crystal; space group; functional; volume [Å³ per atom]
monoclinic Sr₃Zn₅; C2/m; DFT-r2SCAN; 27